{"formula": "F/NH-terminated a-Si₃N₄ (4.3 F/nm², 4.3 NH/nm²)", "case": "etch step (*N)SiF3 + HCl(g) → *NH + SiClF3(g) (HCl breaking the last Si-N back bond; once the site has reacted with 2 HF), initial d(Si-F) = 1.57, 1.57, 1.58 Å and d(Si-N) = 1.68 Å at the reacting Si, 1.68 Å bond broken, cell area 1.16 nm²", "xc": "transition-state theory on r²SCAN+rVV10", "remark": "this method missed its lab check on barriers; its edge-sharing tetrahedra may be unusually reactive; one patch of a glass that a learned potential made; one site of one small amorphous model; the reference surface relaxed to a lower form; the surface is metastable, as it has a lower form", "log base 10 of the number of barrier crossings per second per open site from the gas at 25 °C and 1 Torr": -10.3, "log base 10 of the number of barrier crossings per second per open site from the gas at 250 °C and 1 Torr": -5.2, "log base 10 of the number of barrier crossings per second per open site from the gas at 600 °C and 1 Torr": -2.4, "log10 of the rate constant in s⁻¹ for passage from the adsorbed state through the TS at 25 °C": -6.2, "log10 of the rate constant in s⁻¹ for passage from the adsorbed state through the TS at 250 °C": 1.1, "log10 of the rate constant in s⁻¹ for passage from the adsorbed state through the TS at 600 °C": 4.9}
{"formula": "α-cristobalite SiO₂(101) with mixed OSiMe3/OH termination (2.4 and 2.4 nm⁻², respectively)", "case": "etch step (*O)Si(CH3)3 + HF(g) → *OH + SiF(CH3)3(g) (HF breaking the last Si-O back bond), in-plane supercell area: 1.63 nm2", "xc": "transition-state theory on rev-vdW-DF2//r²SCAN+rVV10", "remark": "r2SCAN+rVV10 missed its lab check on barriers", "log10 of the rate in s⁻¹ at which a free site reacts over the barrier with the gas at 1 Torr, 25 °C": -11.1, "log10 of the rate in s⁻¹ at which a free site reacts over the barrier with the gas at 1 Torr, 250 °C": -5.4, "log10 of the rate in s⁻¹ at which a free site reacts over the barrier with the gas at 1 Torr, 600 °C": -2.3, "lg(k/s⁻¹) at 25 °C, reactant already adsorbed": -9.2, "lg(k/s⁻¹) at 250 °C, reactant already adsorbed": 0.2, "lg(k/s⁻¹) at 600 °C, reactant already adsorbed": 5.2}
{"formula": "silicon (100) surface in the 2×1 reconstruction with one hydrogen atom at each end of every dimer", "case": "etch step (*Si)2(*SiH)SiF + HF(g) → (*Si)(*SiH)SiF2 + *SiH (HF breaking the Si-Si back bond; biaxially strained by -2%), lateral cell size: 1.14 nm²", "xc": "transition-state theory on HSE06-D3(BJ)//r²SCAN+rVV10 with a ωB97M-V cluster correction", "remark": "r2SCAN+rVV10 missed its lab check on barriers", "log base 10 of the number of barrier crossings per second per open site from the gas at 25 °C and 1 Torr": -20.5, "log base 10 of the number of barrier crossings per second per open site from the gas at 250 °C and 1 Torr": -10.4, "log base 10 of the number of barrier crossings per second per open site from the gas at 600 °C and 1 Torr": -4.9, "log10 of the rate constant in s⁻¹ for passage from the adsorbed state through the TS at 25 °C": -15.8, "log10 of the rate constant in s⁻¹ for passage from the adsorbed state through the TS at 250 °C": -3.6, "log10 of the rate constant in s⁻¹ for passage from the adsorbed state through the TS at 600 °C": 2.9}
{"formula": "bare ruthenium (0001) facet", "case": "etch step HF(g) → F (on 3 Ru) + H (on 3 Ru) (HF breaking its H-F bond), in-plane supercell area: 1.01 nm2", "xc": "transition-state theory on rev-vdW-DF2//r²SCAN+rVV10", "remark": "not checked against measurements", "log10 of the rate in s⁻¹ at which a free site reacts over the barrier with the gas at 1 Torr, 25 °C": 2.8, "log10 of the rate in s⁻¹ at which a free site reacts over the barrier with the gas at 1 Torr, 250 °C": 3.0, "log10 of the rate in s⁻¹ at which a free site reacts over the barrier with the gas at 1 Torr, 600 °C": 3.3, "lg(k/s⁻¹) at 25 °C, reactant already adsorbed": 8.7, "lg(k/s⁻¹) at 250 °C, reactant already adsorbed": 10.1}
{"formula": "clean Si(001)-2×1", "case": "reaction SnH4(g) → SnH3* + H* (dissociative adsorption) at neighbouring atoms of two dimers in one row (bare Ge and bare Ge), 2.36 nm² cell", "xc": "transition-state theory on HSE06-D3(BJ)//r²SCAN+rVV10", "remark": "r2SCAN+rVV10 missed its lab check on barriers; a barrierless path may exist; a state with two lone dangling bonds may have a lower, spin-polarized form", "decadic logarithm of the rate per available site in 1/s, from the gas phase over the barrier, at 1 Torr and 800 °C": 4.2, "decadic logarithm of the rate per available site in 1/s, from the gas phase over the barrier, at 1 Torr and 1000 °C": 4.0, "common logarithm of the rate constant in s⁻¹ for the adsorbed reactant to cross the barrier at 400 °C": 10.1, "common logarithm of the rate constant in s⁻¹ for the adsorbed reactant to cross the barrier at 600 °C": 10.5, "common logarithm of the rate constant in s⁻¹ for the adsorbed reactant to cross the barrier at 800 °C": 10.8, "common logarithm of the rate constant in s⁻¹ for the adsorbed reactant to cross the barrier at 1000 °C": 10.9}
{"formula": "bare (-111) surface of monoclinic HfO₂", "case": "etch step CH3Cl(g) → CH3 (on 1 O) + Cl (on 1 Hf) (CH3Cl breaking its C-Cl bond), in-plane supercell area: 1.31 nm2", "xc": "transition-state theory on r²SCAN+rVV10", "remark": "not checked against measurements", "log10 of the rate in s⁻¹ at which a free site reacts over the barrier with the gas at 1 Torr, 250 °C": -3.5, "log10 of the rate in s⁻¹ at which a free site reacts over the barrier with the gas at 1 Torr, 600 °C": -1.3, "lg(k/s⁻¹) at 25 °C, reactant already adsorbed": -8.9, "lg(k/s⁻¹) at 250 °C, reactant already adsorbed": 0.3, "lg(k/s⁻¹) at 600 °C, reactant already adsorbed": 5.3}
{"formula": "otherwise H-covered 4H-SiC(0001)", "case": "reaction SiCl3CH3(g) → SiCl2CH3* + Cl* (dissociative adsorption) at two neighbouring top atoms (bare Si and bare Si), 0.98 nm² simulation cell", "xc": "transition-state theory on rev-vdW-DF2//r²SCAN+rVV10", "remark": "r2SCAN+rVV10 missed its lab check on barriers; a spin crossing wasn't calculated; its electronic state is in doubt", "decadic logarithm of the rate per available site in 1/s, from the gas phase over the barrier, at 1 Torr and 1100 °C": 2.1, "decadic logarithm of the rate per available site in 1/s, from the gas phase over the barrier, at 1 Torr and 1350 °C": 2.0, "decadic logarithm of the rate per available site in 1/s, from the gas phase over the barrier, at 1 Torr and 1600 °C": 2.0}
{"formula": "H-terminated Ge(111) (one H per surface Ge atom)", "case": "etch step (*Ge)SiHF2 + HF(g) → *GeH + SiHF3(g) (HF breaking the last Si-Ge back bond), lateral cell size: 1.25 nm²", "xc": "transition-state theory on RPBE//r²SCAN+rVV10", "remark": "r2SCAN+rVV10 missed its lab check on barriers", "log base 10 of the number of barrier crossings per second per open site from the gas at 25 °C and 1 Torr": -19.9, "log base 10 of the number of barrier crossings per second per open site from the gas at 250 °C and 1 Torr": -10.3, "log base 10 of the number of barrier crossings per second per open site from the gas at 600 °C and 1 Torr": -5.0}